Calculated properties

* zinc-blende aluminum arsenide in No. 216, vacant As site complexed with a Be atom occupying an Al lattice site, charge -1, Cs symmetry, local vibrational mode: the 2nd highest of 3: RPBE at r2SCAN's lattice harmonic wavenumber (64-site cell, one k-point) 556 cm-1
* diamond cubic Si in Fd-3m, interstitial Ru, neutral, 2 unpaired electrons: PBEsol (partly with r2SCAN force constants) + T-matrix and Boltzmann transport (remark: the same calculation in r2SCAN missed its lab check; leaves out scattering by the defect's spin or reorientation; from a small supercell, whose images affect the defect strongly) threshold defect concentration (lowering the lattice thermal conductivity at 300 K by 10%) 3e+18 cm⁻³, threshold defect concentration (lowering the lattice thermal conductivity at 300 K by 50%) 6.4e+19 cm⁻³
* hydrogen interstitial (H_i) in amorphous In-W oxide with In:W = 14:1, 156-atom supercell, sample 2: r2SCAN + transition-state theory (remark: a learned potential made the glass; not checked against measurements) ratio of the proton's diffusivity to the deuteron's (at 100 °C) 1.6, ratio of the proton's diffusivity to the deuteron's (at 200 °C) 1.5, ratio of the proton's diffusivity to the deuteron's (at 300 °C) 1.5, ratio of the proton's diffusivity to the deuteron's (at 400 °C) 1.4
* wurtzite aluminum nitride in No. 186, Li atom occupying an Al lattice site complexed with a Hf atom occupying an Al lattice site, charge -1, atom: Hf with 5 N at 1.96 to 2.76 Å, part of the defect: PBEsol ΔSCF on r2SCAN geometries (remark: such values missed their lab check, which had only other elements; the frozen core may make Hf's shifts 10 to 20% too large) core-level Hf 4f binding-energy shift (relative to Hf on Al's site at charge +1) -1.21 eV
* decomposition of SiCl₂* to SiCl* + Cl* over Co/Si-terminated CoSi(100) in the presence of preadsorbed atomic oxygen (10.2 atoms/nm²), surface cell area 1.17 nm²: RPBE//rev-vdW-DF2 (remark: not checked against measurements; the surface itself rearranges; the layer rearranges into a lower form than its reference; an adsorbed state may be short-lived; may include a further rebuilding of the surface) reaction energy (each species adsorbed separately) -0.26 eV
* 4H-silicon carbide, Cl atom occupying a C lattice site, 4H polytype, charge +1, on the C site with 4 Si at 1.88 to 1.90 Å, atom: Si with 3 C at 1.84 to 1.85 Å and 3 Si at 2.48 to 2.50 Å, 2.6 Å from the defect: r2SCAN (remark: the ground state's spin is unsure) Bader charge of Si (ground state) 1.96 e, change in the Bader charge of Si (from the perfect crystal) -0.78 e
* free-standing (110) slab of monoclinic (P21/c) Hf₀.₅Zr₀.₅O₂ with 8 cation layers, cations ordered in alternating Hf and Zr planes, 1 NH₃ per surface, in-plane cell area 38 Å²: r2SCAN+rVV10 (remark: not checked against measurements; sensitive to the arrangement of H) spacing between cation layers 1 and 2 (counted from the face with the higher vacuum level) 1.269 Å, spacing between cation layers 2 and 3 (counted from the face with the higher vacuum level) 2.260 Å, spacing between cation layers 3 and 4 (counted from the face with the higher vacuum level) 1.434 Å, spacing between cation layers 4 and 5 (counted from the face with the higher vacuum level) 2.173 Å, spacing between cation layers 5 and 6 (counted from the face with the higher vacuum level) 1.435 Å, spacing between cation layers 6 and 7 (counted from the face with the higher vacuum level) 2.257 Å
* In-Ga-Zn oxide (amorphous, 2:1:2 metal atomic ratio), Ga atom (bonded to 4 O; 3.52 Å from the defect) at interstitial H (charge -1; as H on metal; nearest metals Ga at 1.7 Å, In at 1.8 Å, Zn at 3.0 Å, In at 3.0 Å and Zn at 3.1 Å): r2SCAN (remark: such values missed their lab check; a learned potential made the glass; usually not the lowest form at this charge; includes a lasting rearrangement of the glass) quadrupole coupling C_Q of ⁷¹Ga -13.2 MHz, field-gradient asymmetry η 0.54
* dissociation of adsorbed H₂ into 2 adsorbed H on Rh(211) precovered with 2.2 MeCp per nm², surface cell area 1.78 nm²: rev-vdW-DF2 (remark: this method missed its lab check on clean surfaces' barriers; an adsorbed state may be short-lived; it may split as it lands; no saddle, as the path falls straight to the products) energy of the proposed path's top above the adsorbed reactant 0.06 eV
* gas-phase dissociative ionization e⁻ + VCl3(OSiMe3) → VCl2(OSiMe3)⁺ + Cl + 2 e⁻: ωB97M-V//ωB97X-D3(BJ) (remark: not checked against measurements) thermochemical threshold energy at 0 K 11.38 eV
* α-quartz SiO₂(0001) with a surface F density of 9.7 nm⁻², etch step (*O)2SiF2 + HF(g) + NH3(g) → (*O)SiF3 + *OH + NH3(g) (HF breaking the Si-O back bond, with NH3 as the proton's relay), 1.44 nm² surface cell: HSE06-D3(BJ)//r2SCAN+rVV10 (remark: not checked against measurements; a better way to the gas may need less) desorption energy of the gaseous product 0.68 eV
* a-Ta₂O₅, one Ne atom, lowest-energy solute site in one amorphous cell, centred 2.6 Å from the nearest atom of the solute-free host, minimum solute–host separation r(Ne–O) = 2.66 Å: r2SCAN+rVV10 (remark: not checked against measurements; a learned potential made the glass) solution energy (from the free gas, negative if bound) -0.13 eV, zero-point correction to the solution energy 0.02 eV
* pseudomorphic Si0.5Ge0.5 on Si(001), Si atom (bonded to 2 Si at 2.37 Å and 1 Ge at 2.56 Å; 2.0 Å from the defect's centre; 0.8 Å into the Si from the interface) at a Si vacancy (charge 0; 0.7 Å into the Si0.5Ge0.5 from the interface) in a stack: r2SCAN ΔSCF on HSE06 geometries (remark: atoms' shifts narrowly missed their lab check; one small model of the interface; the frozen core made Si's shifts 12% too large in test molecules) core-level Si 2p binding-energy shift (relative to the same atom without the defect) 0.05 eV
* bare TiN (100) substrate, surface N atom (bonded to 5 Ti, and to Ti of the adsorbate; 0.1 Å above the adsorbate-free surface's top heavy atom) beside intact adsorbed TiBr4, surface coverage 0.86 nm⁻²: r2SCAN+rVV10 shortest bond length N-Ti 2.07 Å, longest bond length N-Ti 2.19 Å, bond length N-Ti (to the adsorbate) 1.97 Å
* bare Pt(111), Cl atom (in AlCl2; bonded to Al, and to Pt of the surface) of the adsorbed product of the step AlCl3 → AlCl2* + Cl*, coverage 0.94 per nm²: RPBE ΔSCF on r2SCAN+rVV10 geometries (remark: its lab check passed, but had no case like this; the program warned about the relaxation's electronic state; the product may have lower forms) core-level Cl 2p3/2 binding energy (from the Fermi level, calibrated to one measured line) 198.15 eV
* Ce-doped In₂O₃ (Ia-3, 9.5×10²⁰ cm⁻³, 3.12% of In sites substituted), charge-neutral periodic doping, site bonded to 6 oxygen atoms, cell fixed to the undoped r2SCAN lattice, dopant site symmetry 2, no spin-orbit interaction: TASK on r2SCAN geometries (remark: the same calculation in HSE06 missed its lab check; another form is close in energy, and other methods may prefer it; dopant states pin the Fermi level, so the carrier count is an estimate) calculated change in the band gap on doping (between the host-like band edges) 0.122 eV
* amorphous Ga₂O₃, Ga atom (bonded to 5 O; 3.32 Å from the defect) at an O vacancy with one H 2.5 Å away (charge -1; as H on metal; the missing O was bonded to 3 Ga; the metals nearest to the vacant site are Ga at 1.1 Å, Ga at 1.6 Å, Ga at 2.5 Å, Ga at 3.1 Å and Ga at 3.4 Å): r2SCAN (remark: not checked against measurements; a learned potential made the glass; metals trap two of the electrons; without the cell's charged background, about 0.2 eV higher per unit of positive charge; with the core hole its sign may differ) initial-state Ga 1s binding-energy shift (relative to its element's mean in the defect-free film) 0.14 eV, initial-state Ga 1s binding-energy shift (relative to the same atom without the defect) 0.17 eV
* a-Ga-Zn-O (cation ratio Ga:Zn = 1:2), O atom (neighbours Ga at 1.81 Å (which has 3 O), Ga at 1.85 Å (4 O), Zn at 1.92 Å (3 O); 2.54 Å from the defect) at an O vacancy (charge 0; the missing O was bonded to 3 Ga and 1 Zn; nearest metals Ga at 1.6 Å, Ga at 1.7 Å, Ga at 2.1 Å, Zn at 2.4 Å and Ga at 3.1 Å): r2SCAN ΔSCF (remark: not checked against measurements; a learned potential made the glass) core-level O 1s binding-energy shift (relative to its element's mean in the defect-free film) 0.89 eV
* bare GaN (101̄0) substrate, surface N atom (bonded to 3 Ga, and to B of the adsorbate; level with the adsorbate-free surface's top heavy atom) beside reacted B2H6 (rearranged), surface coverage 1.01 nm⁻²: HSE06 ΔSCF on r2SCAN+rVV10 geometries (remark: its lab check passed, but had no case like this; other products may be lower) core-level N 1s binding energy (from the vacuum level of the adsorbate-free surface, calibrated to one measured line) 402.09 eV, core-level N 1s binding-energy shift (relative to the substrate's own line) 0.30 eV
* h-BN in P63/mmc, N on B's site, net spin 0 μB at charge 0 and 1 μB at charge -1: r2SCAN (remark: the same atoms are lower as another defect; this method missed its lab check) transition level above valence band (0/-1) 4.44 eV, transition level below conduction band (0/-1) 0.35 eV
* gaseous SnCl3Br, name: bromotrichlorotin: G0W0@ωB97X-D3(BJ)//ωB97X-D3(BJ) (remark: not checked against measurements) binding energy of occupied level 8 (counted from the highest, with levels of like energy grouped) 25.4 eV, binding energy of occupied level 9 (counted from the highest, with levels of like energy grouped) 26.2 eV
* low-density a-InGaZnO₄ model with ρ = 4.75 g·cm⁻³, Zn atom (neighbours O at 1.90, 1.94, 2.01 and 2.04 Å; nearest metal In at 3.08 Å; 3.99 Å from the defect) at an O vacancy holding one H (charge 0; as H on metal; the missing O was bonded to 3 In; nearest metals In at 2.3 Å, In at 2.3 Å, In at 3.0 Å, Zn at 3.2 Å and Ga at 3.2 Å): HSE06 on r2SCAN geometries (remark: not checked against measurements; a learned potential made the glass; the isotropic part lacks core polarization; this form is never the stable one in HSE06) isotropic ⁶⁷Zn hyperfine coupling 3.2 MHz, principal ⁶⁷Zn hyperfine value (smallest in size) 2.5 MHz, principal ⁶⁷Zn hyperfine value (middle in size) 2.9 MHz, principal ⁶⁷Zn hyperfine value (largest in size) 4.2 MHz
* surface-fluorinated α-Al₂O₃(0001), 15.3 F nm⁻², ligand transfer F* + SiH2Cl2 → Cl* + SiH2FCl, which hands Cl to a top Al atom (originally bonded to 3 O and 3 F), 1.37 nm² surface cell: ωB97M-V//r2SCAN+rVV10 (remark: r2SCAN+rVV10 missed its lab check on barriers; a surface atom is also pulled from its site) activation barrier (from the adsorbed state) 2.97 eV, transition-state energy (relative to the separated reactants) 2.68 eV, reverse barrier (from the adsorbed products) 0.99 eV, overall barrier (largest rise from any state to a later one, desorption included) 2.97 eV
* gaseous Al(CF3)Cl2, name: dichloro(trifluoromethyl)aluminium: G0W0@ωB97X-D3(BJ)//ωB97X-D3(BJ) (remark: not checked against measurements) binding energy of occupied level 2 (counted from the highest, with levels of like energy grouped) 12.7 eV, binding energy of occupied level 3 (counted from the highest, with levels of like energy grouped) 13.3 eV, binding energy of occupied level 4 (counted from the highest, with levels of like energy grouped) 13.4 eV, binding energy of occupied level 5 (counted from the highest, with levels of like energy grouped) 14.3 eV, binding energy of occupied level 6 (counted from the highest, with levels of like energy grouped) 15.2 eV, binding energy of occupied level 7 (counted from the highest, with levels of like energy grouped) 15.8 eV
* amorphous In-Ga oxide (In:Ga = 3:1), In atom (bonded to 5 O at 2.02 to 2.27 Å), defect-free, quenched sample 5: r2SCAN with semicore states (remark: such values missed their lab check, which had only other elements; a learned potential made the glass) quadrupole coupling C_Q of ¹¹⁵In -159 MHz
* polar orthorhombic (Pca21) ZrO₂ with Ga on 6.25% of the cation sites and compensating vacancies on 1.56% of the O sites, ε = -1% (biaxial), (001) film, Zr₃₀Ga₂O₆₃ SQS supercell, uniform P reversal, spacer and polar layers trading places: r2SCAN+rVV10 (remark: not checked against measurements) switching barrier 32.6 meV per formula unit, energy of the reversed state relative to the start, with the dopants left in place 25.9 meV per formula unit, spontaneous polarization (half the charge switched along c) 46.6 μC/cm²
* gaseous GeH3(OSiMe3), name: (trimethylsiloxy)germane: CCSD(T)//ωB97X-D3(BJ) (remark: not checked against measurements) vertical ionization energy 10.10 eV, adiabatic ionization energy 9.16 eV
* reaction CoCp(CO)2(g) + 12 H2O(g) → Co(s) + 7 CO2(g) + 29/2 H2(g): r2SCAN+rVV10//rev-vdW-DF2 (remark: this method missed its lab check, putting depositions too far uphill) electronic reaction energy 5.05 eV, reaction free energy with each gas at 1 bar (200 °C) -1.53 eV, reaction free energy with each gas at 1 bar (300 °C) -2.38 eV, reaction free energy with each gas at 1 bar (400 °C) -3.27 eV
* Ga replacing Hf near the interface of an amorphous HfO₂ layer on amorphous InGa₃Zn₂O₈, interface 2, depth 0.8 Å into a-HfO₂, 6 oxygen neighbors: HISS (remark: one site in one model; a metastable level in HSE06; involves a charge at which the stack's own anions bond to each other; the same calculation in HSE06 missed its lab check) transition level above valence band of amorphous InGa3Zn2O8 (+1/0) 2.49 eV
* short-circuited TiN(111)/Hf₀.₅Zr₀.₅O₂(001)/TiN(111) capacitor with a polar Pca2_1 film and Ti-terminated electrodes, 8 cation planes thick, ordered alloy, rock-salt TiN strained to fit the film, abrupt single-domain model, polarization counted from cubic fluorite, with La in place of all the outermost cations and 1/2 O removed for each outermost cation at its top interface, at the top electrode: PBEsol with a finer k-mesh on r2SCAN+rVV10 geometries (remark: the same calculation in r2SCAN+rVV10 missed its lab check; sensitive to spin; includes any change in the interface's bonding) change in the electron barrier on polarization switching (pointing away from the electrode minus toward it) 0.75 eV
* SnF₄ in its bulk form in I4/mmm, etch reaction SnF4(s) + Hdmae(g) → SnF3(dmae)(g) + HF(g) (dmae = 2-dimethylaminoethoxide): RPBE//r2SCAN+rVV10 (remark: only r2SCAN+rVV10 has a lab check's verdict) overall reaction energy per atom removed -0.07 eV
* vanadium nitride in No. 187, vacancy-mediated migration of Bi, on the N sublattice, in a pair with one N vacancy: r2SCAN (remark: a structure wasn't relaxed in its final electronic state) Bader charge of Bi (at the transition state) -0.38 e, magnetic moment of Bi (at the transition state) 0.01 μB, relaxation volume (at the transition state) 28.8 Å³, shortest Bi-V distance (at the transition state) 2.29 Å, shortest Bi-N distance (at the transition state) 2.52 Å